formula	method	remark	pairing energy (isolated defects minus complex) for neutral defects [eV]
S on Se's site beside a vacancy of Se across the layer in free-standing monolayer 2H-WSe2	HSE06	not checked against measurements	0.08